AlIn5P2As3Sb in Cm by DFT (PBE) (remark: doubtful: it includes the strain energy of another functional's geometry) -> energy of mixing ΔE<sub>mix</sub> (reference states: In<sub>6</sub>P<sub>2</sub>As<sub>3</sub>Sb and Al<sub>6</sub>P<sub>2</sub>As<sub>3</sub>Sb, both in space group Cm) 16.98 meV atom⁻¹